Computed values

amorphous InGaZnO4 (cooled at 3 K/ps), interstitial H (charge 0; as H on metal; nearest metals Zn at 1.8 Å, Ga at 2.7 Å, Zn at 2.8 Å, Ga at 3.1 Å and Ga at 3.2 Å); HSE06 (remark: not checked against measurements; a learned potential made the glass); energy gained per defect on disproportionation into the two neighbouring charge states, positive if this form is never stable, hydride only at -1: 2.15 eV